DFT results

r2SCAN+rVV10 with HSE06 band edges predicts that KCuO2(010) with a HfSi2(010) overlayer (remark: this method failed a lab check: a barrier's change between two metals on one substrate) has a Schottky barrier Φ_n of 0.44 eV and a Schottky barrier Φ_p of 2.51 eV.